Calculated properties

non-crystalline WO3 bearing 4.1 surface OH per nm² to mimic the native oxide of W metal in comparison with non-crystalline SiO2 bearing 4.1 surface OH per nm², initial uptake of tricarbonyl(trimethylenemethane)ruthenium with no inhibitor, precursor supplied at 10 Pa / transition-state theory on rev-vdW-DF2//r2SCAN+rVV10 (no better than guessing on published processes) (remark: this method missed its lab check on sticking probabilities; first steps on ideal surfaces, not a film's selectivity; one patch of a glass that a learned potential made; the reference surface relaxed to a lower form; the slab has a lower form; this approach missed its lab check on selectivity) / log10 of the uptake rate on oxidised W over that on SiO2 (150 °C) -0.6